compound, symmetry, theory, result
TaRh2Pt3, Fddd, DFT (r2SCAN), resistivity times mean free path along worst axis 16.1 ×10⁻¹⁶ Ω m²
La5Ir3Ga2, I2_13, DFT (r2SCAN), bulk modulus 78 GPa
Y2Pt6Ge, P-3m1, DFT (r2SCAN), interband ε2 (3 eV) 15; interband ε2 (5 eV) 7.6
Zr4FePd, P4/mcc, DFT (r2SCAN), volume 19.6 Å³ per atom